First-principles data

With r²SCAN+rVV10 shifted to the HSE06 gap, we obtain for Cs3La3ZrSe8 [R-3m] a refractive index in the long-wavelength limit of 2.30, an optical permittivity ε_opt of 5.28, a refractive index n (λ = 589 nm) of 2.51, a long-wavelength Δn of 0.151, a double refraction for 589 nm light of 0.232 and a threshold energy for direct absorption of 1 per micrometer of 2.73 eV.